First-principles data

* zinc-blende ZnS(110) at 1 ML H2S (one per top Zn), a third of it split into SH and H, Zn atom (in C2H5Zn; bonded to C, and to 3 S of the surface) of the adsorbed product of the step S-H* + ZnEt2 → S-ZnEt* + C2H6, adsorbate coverage of 0.82 per nm²: PBEsol ΔSCF on r2SCAN+rVV10 geometries (remark: its lab check passed, but had no case like this; the surface is metastable, as it has a lower form; its calibration, in a metal, may not carry over; the product may have lower forms) Zn 2p3/2 core-level binding energy (CLBE, from the surface's pre-adsorption vacuum level, aligned to one measured peak) 1025.86 eV
* amorphous oxide with a metal composition of In:Ga:Zn = 1:4:1, Ga atom (bonded to 3 O and 1 H; to 4 O without the defect; 1.48 Å from the defect) at an O vacancy holding one H (charge -1; as H on metal; the missing O was bonded to 2 Ga and 1 Zn; nearest metals Ga at 1.5 Å, Ga at 1.5 Å, Zn at 2.1 Å, Zn at 3.5 Å and Zn at 3.6 Å): HSE06 on r2SCAN geometries (remark: such values missed their lab check; a learned potential made the glass; metals trap two of the electrons, and in HSE06 such forms are almost never as stable as charge +1) ⁷¹Ga C_Q 9.0 MHz
* TaN (space group P-6m2), Fe migration by the vacancy mechanism, on Ta's site, paired with a vacancy of Ta: DFT-r2SCAN net atomic charge of Fe from Bader analysis, lowest-energy state 0.83 e, local magnetic moment on Fe in the most stable configuration 2.86 μB, relaxation volume Ω_rel of the lowest-energy state -6.8 Å³, shortest Fe-N distance in the lowest-energy state 2.26 Å, shortest Fe-Ta distance in the lowest-energy state 2.80 Å
* SiH3Cl(a) → SiH3(a) + Cl(a) on Si-terminated t-MoSi2(112) predosed to a coverage of 5.6 I atoms/nm², surface cell area 1.24 nm²: rev-vdW-DF2 (remark: this method missed its lab check on clean surfaces' barriers; the surface itself rearranges; the barrier may be too high, as the path starts above the reactants' lowest state; the layer rearranges into a higher form than its reference, and a lower one may exist; the search may have missed a lower arrangement of the layer) forward activation barrier from the adsorbed reactant 1.46 eV, reverse activation energy relative to the separately adsorbed products 1.33 eV
* uncovered (110) surface of TiO2 with the rutile structure, ordered monolayer of the alcohol C12H26O (R-OH → RO* + H*, R = dodecyl, H* on a surface anion), Γ = 5.23 molecules nm⁻², 2/cell: optB88-vdW on rev-vdW-DF2 geometries (remark: not checked against measurements; sensitive to the slab's thickness; not every molecule is bonded to the surface; protons moved, so the layer isn't quite the equation's product) grafting energy per molecule from the vapour onto the ungrafted surface (favourable when negative) -2.34 eV
* low quartz (silica), defect pair of a boron-on-silicon substitution and a zirconium-on-silicon substitution (BSi–ZrSi), energetically preferred configuration in each charge state: DFT-r2SCAN (remark: the supercell may bias an open shell's anisotropy; not checked against measurements) slope of the defect formation energy versus biaxial strain in the (001) plane (tensile positive) for charge state 0 -23 meV/%, strain sensitivity of the defect formation energy under [100] uniaxial tensile stress, signed minimum over orientations (q = 0) -39 meV/%, strain sensitivity of the defect formation energy under [100] uniaxial tensile stress, signed maximum over orientations (q = 0) 49 meV/%
* m-hafnium oxide, defect pair of a calcium-on-hafnium substitution and a tantalum-on-hafnium substitution (CaHf–TaHf), charge -2, spin 1/2, about C1 symmetry, nucleus: Hf with 7 O at 2.05 to 2.24 Å, 3.41 Å from the atom with the most spin: PBEsol on HSE06 geometries site spin magnetisation (Voronoi-cell integration) 0.012 electrons
* a free-standing (001) film of 6 cation layers cut from monoclinic (P21/c) ZrO2, 2×1 cell, bare, doped with 1 Sn for Zr per 54 Å² cell, dopants in the middle layers: r2SCAN on r2SCAN+rVV10 geometries (remark: not checked against measurements) solution energy (taking up rutile SnO2 and giving off monoclinic ZrO2) 0.362 eV per Sn, magnitude of the doping-induced change in the vacuum-level step 0.20 eV
* tetragonal magnesium fluoride, gold-on-magnesium substitution (AuMg): r2SCAN with HSE06 band edges (remark: spin-orbit coupling matters here, and is left out; less sure for a partly filled d or f shell; an unsure finite-size correction; the host's gap may be too narrow; this method missed its lab check) ε(-/3-) − Ev 8.17 eV, Ec − ε(-/3-) 1.30 eV
* HfZrO4 (space group Pc), W on Hf's site next to Y on Hf's site, an ordered alloy, in its lowest form at each charge: DFT-HSE06 (remark: not checked against measurements) relaxation volume of the defect with charge +1, electron chemical potential at the VBM 2.5 Å³, V_rel (q = +1, EF = CBM) 4.2 Å³, ∂E^f/∂ε_biax, (001) plane, tensile ε > 0, q = +1, EF = VBM -56 meV/%, strain sensitivity of the charged-state formation energy at the VBM, q = +1, uniaxial tensile stress along [100], signed per unit tensile strain -48 meV/%
* pre-reaction complex of the gas-phase protolysis GeCl4 + HN(CH3)2 → GeCl3N(CH3)2 + HCl, multiplicity = 1: PW6B95-D3(BJ)//ωB97X-D3(BJ) (remark: not checked against measurements) enthalpy at 298 K with respect to the infinitely separated reactants -32.3 kJ/mol
* Ti incorporated on the Si sublattice where Si-terminated CoSi2(111) meets N-terminated WC-type TaN(0001) in a coincidence lattice, optimal segregation site, A = 0.86 nm² per solute, coincidence lattice of 7:12 surface meshes, azimuthal rotation 10.9°, TaN strained by -2.2% and -2.2%: DFT-r2SCAN (remark: an idealized interface, with no sites tried inside the TaN; a lower structure may exist; the clean interface may be only metastable) distance from the Ti solute to the nearest N atom 1.87 Å, distance from the Ti solute to the nearest Co atom 2.37 Å, Bader partial charge of the Ti impurity atom 1.72 e, Voronoi polyhedral volume of the Ti solute atom 10.6 Å³
* aluminum nitride (AlN), selenium-on-nitrogen substitution (SeN), charge 0, spin 1/2, about Cs symmetry, nucleus: N with 4 Al at 1.85 to 1.90 Å, 3.25 Å from the atom with the most spin: DD-PBE0 on HSE06 geometries ¹⁴N Fermi contact hyperfine constant 32.0 MHz, dipolar hyperfine coupling T of ¹⁴N (A∥ = A_iso + 2T) 2.10 MHz, CQ(¹⁴N) -0.23 MHz, site spin magnetisation (Voronoi-cell integration) 0.059 electrons
* a-InGaO (In:Ga = 2:1), O atom (neighbours Ga at 1.88 Å (which has 4 O), In at 2.09 Å (5 O), In at 2.13 Å (5 O); 2.59 Å from the defect) at an O vacancy (charge +2; the missing O was bonded to 4 In; nearest metals In at 2.1 Å, In at 2.2 Å, In at 2.4 Å, In at 2.7 Å and In at 3.2 Å), 1 eV broadening applied, energy calibrant: measured ZnO peak: r2SCAN with half a core hole (remark: such values missed their lab check; a learned potential made the glass) photon energy at which the O K-edge absorption cross section first reaches 0.25 Mb 531.00 eV, center of mass of the O K-edge XAS spectrum between 528 and 548 eV 538.61 eV, X-ray absorption peak energy Ep (O K edge, 1st of 3 peaks) 533.7 eV, E_peak (O K-edge XAS, 2nd of 3 peaks) 537.2 eV, position of the 3rd of 3 oxygen K-edge X-ray absorption peaks 540.3 eV
* amorphous In-Ga-Zn oxide (In:Ga:Zn = 3:1:1), In atom (bonded to 6 O; to 5 O without the defect; 2.55 Å from the defect) at interstitial H (charge +1; as a hydroxyl; nearest metals In at 2.3 Å, In at 2.6 Å, In at 2.7 Å, In at 2.9 Å and In at 3.3 Å): DFT-r2SCAN (remark: not checked against measurements; a learned potential made the glass; includes a lasting rearrangement of the glass; without the cell's charged background, about 0.2 eV higher per unit of positive charge; with the core hole its sign may differ) initial-state chemical shift of the In 1s binding energy from its mean in the defect-free film -0.60 eV, In 1s binding energy shift in the initial-state approximation, relative to the same atom without the defect -0.17 eV
* clean Ru(0001), band of the rock of CH3 bonded to C (mixed with the twist of CH2 bonded to C and Zn; the highest in wavenumber of 4 such; one mode per cell) at the reacting site after the step ZnEt2 → ZnEt* + Et*, cell area 1.0 nm²: rev-vdW-DF2 (remark: such values missed their lab check in r2SCAN+rVV10; the product may have lower forms) harmonic wavenumber 1200 cm⁻¹
* freestanding (100)-oriented film of SnO2 in the α-PbO2 structure (Pbcn, 3 cation layers thick), clean slab, indexed to a 4.7 × 5.7 × 5.2 Å bulk cell: r2SCAN+rVV10 (remark: not checked against measurements; the k-mesh can miss a band edge) average bulk-based EA of the two surfaces 6.84 eV
* near-interfacial V_O defect with one H atom added, a-HfO2 on a-Al2O3, in the amorphous HfO2, 0.9 Å away from interface 1: DFT-HSE06 (remark: one site in one model; includes a wider rearrangement of the stack; its depth differs with its charge; this method missed its lab check) defect level (+1/-1) above EV of a-HfO2 4.49 eV
* AlTa2C (space group P6_3/mmc, #194), chlorine interstitial (Cl_i), P_HCl = P_H2 = 1 bar, solid solution only, compounds not considered: r2SCAN+rVV10 on rescaled r2SCAN geometries (remark: not checked against measurements) base-10 logarithm of the solid solubility of chlorine at 100 °C in atoms per matrix atom -45.5, base-10 logarithm of the solid solubility of chlorine at 400 °C in atoms per matrix atom -27.8, base-10 logarithm of the solid solubility of chlorine at 800 °C in atoms per matrix atom -19.5
* β-Si3N4(0001) with surface densities of 6.0 nm⁻² for NH2 and 6.0 nm⁻² for NH, band of the N-H stretch of NH bonded to two Si (one mode per cell) at the reacting site after the step N-H* + B2H6 → N-B2H5* + H2, cell area 1.5 nm²: DFT-PBEsol (remark: not checked against measurements; the product may have lower forms) surface-normal component of the infrared intensity per cell 16 km/mol
* 4H-silicon carbide, defect pair of an aluminum-on-silicon substitution and a beryllium-on-silicon substitution (AlSi–BeSi), 4H polytype, charge -1, spin 1, on the hexagonal site of Si and the hexagonal site of Si, about C1 symmetry, nucleus: C with 3 Si at 1.86 to 1.87 Å, with the most spin: DD-PBE0 on HSE06 geometries (remark: the ground state is unsure) carbon-13 contact hyperfine coupling 25.9 MHz, ¹³C anisotropic hyperfine parameter b (A∥ = a + 2b) 21.8 MHz, site spin magnetisation (Voronoi-cell integration) 0.472 electrons
* gaseous W(CO)5(NMe3), name: pentacarbonyl(trimethylamine)tungsten: ωB97X-D3(BJ) shortest W–C bond length (central atom to ligand) 1.983 Å, largest W–C separation between centre and ligand 2.054 Å, R_W–N 2.376 Å, narrowest C–W–C angle 87 deg, ∠(C–W–C)_max 176 deg, smallest C–W–N valence angle 90 deg
* missing nitrogen atom with 2 added hydrogen atoms near the interface of Si3N4 with the polar faces of Al0.25Ga0.75N, 1.4 Å into Al0.25Ga0.75N from its metal-face (0001) plane, which forms interface 1 with Si3N4: DFT-HSE06 (remark: one site in one model; the passivant doesn't stay bonded at the defect; its depth differs with its charge; this method missed its lab check) +3/+1 CTL relative to the Al0.25Ga0.75N VBM 2.19 eV
* dissociation of adsorbed Al(CH3)F into adsorbed AlF and CH3 on the Al-terminated NiAl(100) surface: rev-vdW-DF2 TS Al···C distance (bond cleavage) 2.87 Å, rigid-slab imaginary frequency at the first-order saddle point, given as a positive number 42 cm⁻¹, net charge on the adsorbate at the saddle point (Bader partitioning) -1.06 e, zero-point energy correction to the forward activation energy -0.01 eV
* reaction WH2Cp2(g) + 4/17 (CH3)3CNH2(g) → W(s) + 62/17 CH3CCH(g) + 2/17 N2(g): CCSD(T) with measured sublimation enthalpies ΔrH(298 K) 4.54 eV
* zirconium disilicide (ZrSi2) (space group Cmcm, #63), tin-on-silicon substitution (SnSi), most favorable crystallographically distinct site, rich conditions limited only by the pure elements or spontaneous vacancies, no other intermetallics or compounds included: PBEsol on r2SCAN geometries (remark: not checked against measurements) heat of solution of bulk tin at the Zr-rich limit -0.42 eV, heat of solution of bulk tin at the Si-rich limit 0.72 eV
* gaseous TeMeBr, name: bromo(methyl)tellurium: binary-encounter-Bethe (BEB) theory on G0W0 levels//ωB97X-D3(BJ) (remark: not checked against measurements) position of the maximum in the electron ionisation cross-section 58 eV
* HN(CH3)2* → N(CH3)2* + H* step on the (001) face of Al/Cu-terminated η2-CuAl, indexed with b < c < a: rev-vdW-DF2 (remark: this method missed its lab check) forward activation barrier from the adsorbed reactant 0.98 eV, apparent activation energy relative to the gas-phase reactant -0.42 eV
* clean Mo(110), ordered monolayer of the thiol C7H8S (R-SH → RS* + ½ H2, R = benzyl): BEEF-vdW on rev-vdW-DF2 geometries (remark: not checked against measurements; a small difference, which magnifies errors) differential reaction energy per molecule from 3.58 to 4.09 molecules/nm² (negative = favorable) -2.1 eV, differential reaction energy per molecule from 4.09 to 4.77 molecules/nm² (negative = favorable) -0.7 eV
* borosilicate glass B-O scission by HF (aqueous, cluster model B(OH)2-OSi(OH)3), 2 extra explicit H2O, [etchant] = 1 M, associative pathway: r2SCAN-D4/SMD//B3LYP-D4 (remark: this method missed its lab check; in ωB97M-V/SMD it lies below a neighboring minimum, so is no barrier from that side) G_rel of the 2nd TS (H transfer, 25 °C, reference: reactants at infinite separation) 24.3 kJ/mol
* diamond cubic Si (space group Fd-3m), Ga on Si's site next to interstitial Cr, charge 0, spin 5/2, about C3v symmetry, nucleus: Si with 4 Si at 2.35 to 2.42 Å and 1 Cr at 2.76 Å, 2.76 Å from the atom with the most spin, mean of 3 alike: DD-PBE0 on HSE06 geometries (remark: the isotropic part lacks core polarization) Si-29 contact hyperfine constant 2.20 MHz, ²⁹Si dipolar hyperfine coupling T (A∥ = a_iso + 2T) -1.46 MHz
* ligand dissociation step CoO(Me-amd)(ad) → CoO(ad) + Me-amd(ad) on cobalt (0001), Me-amd: N,N'-dimethylacetamidinate: rev-vdW-DF2 (remark: this method puts whole depositions too far uphill) energy change of the surface reaction, each species adsorbed on its own 0.45 eV